Computed values

- SrCoGe (P4/nmm): r2SCAN+rVV10 average volume per atom 24.0 Å³ per atom
- Mg2RhB6 (#51): DFT-r2SCAN ρ 4.27 g cm⁻³, signed distance to the hull of all other phases (positive above) 41 meV per atom, cohesive energy per atom 5.37 eV per atom, DOS at the Fermi level 0.21 per eV per atom
- Rb2Te3 (#36): DFT-r2SCAN magnetic moment per atom 0.00 Bohr magnetons per atom
- MoRu2B5 (#187): DFT-r2SCAN ρ 7.78 g cm⁻³, signed distance to the hull of all other phases (positive above) 62 meV per atom, cohesive energy per atom 6.48 eV per atom, DOS at the Fermi level 0.30 per eV per atom